DFT results

[PBEsol] Ga2In2TeS3Se2 (P1): effective mass of electrons = 0.14 m0
[r2SCAN] LuAu2GaS4 (I-4): effective mass of electrons = 0.23 m0
[r2SCAN+D3(BJ)] YScV2O8 (I-4): effective mass of electrons = 2.16 m0
[PBEsol] ZrRhBi (F-43m): effective mass of electrons = 1.61 m0
[PBEsol+D3(BJ)] Cs2Be2Br5Cl (Cm): effective mass of electrons = 0.36 m0
[PBEsol] NbPtGa (F-43m): effective mass of electrons = 0.11 m0
[r2SCAN] Cd3MgS3Te (R3m): effective mass of electrons = 0.18 m0
[r2SCAN+rVV10] Ca4AsSe2Cl (I4/mmm) (remark: doubtful): effective mass of electrons = 0.41 m0
[HSE06] ZnH2CdO2Cl2 (P3m1): effective mass of electrons = 0.35 m0
[PBEsol] Mg2ZnBN3 (P63/mmc): effective mass of electrons = 0.22 m0
[r2SCAN] BGaAl3As5 (Imm2): effective mass of electrons = 0.20 m0
[r2SCAN+D3(BJ)] Mg2ScNbO6 (R3): effective mass of electrons = 2.18 m0
[vdW-DF-cx] KLiCdO2 (P3m1): effective mass of electrons = 0.29 m0
[r2SCAN] KAlGeO4 (I-4): effective mass of electrons = 0.48 m0
[optB86b-vdW] Mg2CdSe2Te (Cmc21): effective mass of electrons = 0.16 m0
[rSCAN] Sr4MgS5 (I4/mmm): effective mass of electrons = 0.45 m0
[vdW-DF-C09] GaSBr (C2/m) (remark: doubtful): effective mass of electrons = 0.48 m0
[r2SCAN+D4] Ba2AgAuO4 (C2/m): effective mass of electrons = 0.71 m0
[EV93] Cs2PbSe2O8 (R-3m) (remark: doubtful): effective mass of electrons = 0.68 m0
[LDA] zinc cyanamide (I-4m2): effective mass of electrons = 0.67 m0
[mTASK] Ca2AuN (R-3m): effective mass of electrons = 0.19 m0
[PBEsol] Sc3In2N5 (I4/mmm): effective mass of electrons = 0.28 m0
[r2SCAN+D3(BJ)-ATM] NaRbBi2Se4 (C2): effective mass of electrons = 0.40 m0
[r2SCAN] MgIn2HfO6 (R3): effective mass of electrons = 0.34 m0
[PBEsol] NaC2O2 (C2/m): effective mass of electrons = 2.60 m0
[BEEF-vdW] Sr2BN2Cl (R-3m): effective mass of electrons = 0.43 m0
[r2SCAN] Hg2Cd3S2Te3 (Imm2) (remark: doubtful: the gap is so narrow that the bands may be inverted): effective mass of electrons = 0.04 m0
[LDA] Al6PAs2Sb3 (P3m1) (remark: doubtful: the gap is so narrow that the bands may be inverted): effective mass of electrons = 0.19 m0
[HSE06] Mg2Si2PSbAs2 (C2): effective mass of electrons = 0.29 m0
[PBEsol] β-strontium cyanamide (R-3m), at 6 gigapascals: effective mass of electrons = 0.57 m0
[r2SCAN] Ga2Al4P3As3 (Pmm2) (remark: doubtful): effective mass of electrons = 0.34 m0
[BLYP] Ba2MgSe2Cl2 (I4/mmm): effective mass of electrons = 0.50 m0